Computed values

[a tunnelling model on HSE06 + spin-orbit coupling] phosphorus incorporated interstitially in an amorphous Ti₀.₅₀(Si,Ge)0.50 film contacting Si₀.₅Ge₀.₅ (site 3 of sample 17, with 2 titanium, 2 germanium and 2 silicon neighbors): log₁₀[ρc/(Ω cm²)] = -8.68
[HSE06 + spin-orbit coupling] Ga-on-Si defect in atomic layer 3 (site 3, next to 4 Si atoms) of the Si/amorphous Ni₀.₅₀Si₀.₅₀ junction, sample 4: bulk-to-site segregation energy = -0.36 eV, change in electron barrier height (ΔΦB,n) = 0.431 eV
[CCSD(T) at the basis limit] insertion of GaH into the H₃Si–Cl bond: energy barrier of the insertion reaction = 49.70 kJ/mol, net energy change from reactants to products = -110.02 kJ/mol
[HSE06 + spin-orbit coupling] P_Si in the film at the a-Ti₀.₅₀Si₀.₅₀/Si interface (wide sample 4, site 8, coordination: 4 Ti, 5 Si): bulk-to-site segregation energy = -0.78 eV, change in electron barrier height (ΔΦB,n) = 0.061 eV
[LDA (CP2K, on a learned potential's structure, grid ry: 600, mesh ang: 28, transmission mesh ang: 130)] (112̄2) GB in Ru missing one atom each at its spacious site and its tight site: specific resistance γR = 0.62 fΩ m²
[r2SCAN (our DFT code, on a learned potential's structure)] Σ9(114) boundary in copper with oxygen replacing the host atom at the tightly packed site: specific resistance γR = 0.51 fΩ m²
[HSE06 (our DFT code, free layers: 2, k points: 12, layers: 4)] O adsorbed on monolayer Ir on Pt/Os(0001): adsorption energy of atomic oxygen at 1/4 monolayer coverage = -2.29 eV, work-function change Δφ at 1/4 monolayer = 0.27 eV
[RPA (VASP)] O* on the Ni(111)-supported Co monolayer with +1% applied strain: adsorption energy of atomic oxygen at 1/4 monolayer coverage = -2.51 eV
[BEEF-vdW (VASP, free layers: 3, k points: 16, layers: 6)] oxygen on Ir(111) at +6.5% strain: adsorption energy of atomic oxygen at 1/4 monolayer coverage = -2.11 eV, work-function change Δφ at 1/4 monolayer = 0.00 eV
[the mean of r2SCAN and BEEF-vdW] O* on the Ru(0001)-supported Ag monolayer with +3.3% applied strain: adsorption energy of atomic oxygen at 1/4 monolayer coverage = -0.25 eV, swap energy of the two topmost layers of the oxygen-covered surface = -0.12 eV per atom
[r²SCAN] Ru (101̄2) grain boundary (structure 2) with interstitial C at site 3 and substitutional C at the loose site: grain boundary segregation energy per defect = -0.12 eV, grain boundary energy (GBE) = 1.36 J/m², grain-boundary free volume = 0.475 Å, specific resistance γR = 0.818 fΩ m²
[r2SCAN (Psi4)] reaction in which GeH(OH) inserts into the bond between H₃Si and SiH₃: energy barrier of the insertion reaction = 33.29 kJ/mol